ordered ZnS₀.₅Se₀.₂₅Te₀.₂₅(0 1 0) slab (space group #8), thickness t = 8.1 Å / PET-MAD-S 1.6+D3(BJ) (machine-learned potential) / surface energy: 0.5 J/m2
beta-tin Si (space group #141) / GGA-PBE / lattice constant a: 4.807 Å / lattice constant c: 2.657 Å